DFT results

| Crystal | Symmetry | Functional | Remark | Mean electron mass [electron masses] |
|---|---|---|---|---|
| In2Ti2O7 | C2/m, monoclinic | PBEsol | - | 0.81 |
| Rb2Sn2PSb | P3m1, trigonal | MS2 | doubtful: the gap is so narrow that the bands may be inverted | 0.18 |
| BaAuH3 | R3m, rhombohedral | r2SCAN | - | 0.32 |
| AuAlS2 | P63/mmc, hexagonal | PBEsol | - | 0.30 |
| Ca2BiI | R-3m, rhombohedral | r2SCAN | - | 0.41 |
| Na2ThAs2 | P-3m1 | mTASK | - | 0.79 |
| SrCa2Sb2 | P-3m1 | r2SCAN | - | 0.60 |
| ZnGa2S2Te2 | P1, triclinic | r2SCAN+D3(BJ)-ATM | - | 0.19 |
| ordered GaTe0.5S0.5 | P63mc, hexagonal | rVV10 | - | 0.21 |
| ordered MgS0.8Se0.2 | R3m, rhombohedral | PBEsol | - | 0.24 |
| AsSBr | P63mc | rMS-RPBEl | - | 0.93 |
| NbRuAs | F-43m, cubic | PBEsol | doubtful: the gap is so narrow that the bands may be inverted | 0.28 |
| Ca2AsH | P-3m1 | LAK | - | 0.69 |
| Ca3ZnO4 | I4/mmm, tetragonal | TASK | - | 0.44 |
| Cd2HgZnSe2S2 | Pmm2, orthorhombic | PBEsol+D3(BJ) | - | 0.07 |
| zinc metasilicate | R3c, rhombohedral | PBEsol | - | 0.32 |
| SrGaAlS4 | P4/nbm, tetragonal | r2SCAN | - | 0.40 |
| GaAlPSb | R3m, rhombohedral | HSE06 | - | 0.31 |
| Ag2SOH2 | Pmn21, orthorhombic | rev-vdW-DF2 | - | 1.13 |
| KNaIn2I2Br2 | P2/m, monoclinic | TASK | - | 0.81 |
| scandium orthoarsenate | Cmmm, orthorhombic | r2SCAN | - | 0.37 |
| In2AlP2As | Cm, monoclinic | r2SCAN | - | 0.10 |
| CsRb2TaTe4 | I-42m, tetragonal | optB88-vdW | - | 0.79 |
| aluminium orthovanadate | F-43m, cubic | r2SCAN-L | - | 3.59 |
| Ba4AsBr4Cl | Immm, orthorhombic | PBEsol | - | 0.47 |
| La3YO8 | Cm, monoclinic | PBEsol | - | 0.72 |
| CdTiSeO6 | P312 | PBEsol | - | 0.41 |
| Cd5BeS4Se2 | Pmm2, orthorhombic | LDA | - | 0.12 |
| Ca2AuN | R3m, rhombohedral | mTASK | - | 0.20 |
| BeMgSn2Sb4 | I-42m | HSE06 | doubtful: the gap is so narrow that the bands may be inverted | 0.11 |
| Mg4Bi2AsPO12 | Amm2, orthorhombic | r2SCAN+D3(BJ) | - | 0.82 |
| KHI2 | I4/mcm | HLE17 | - | 1.05 |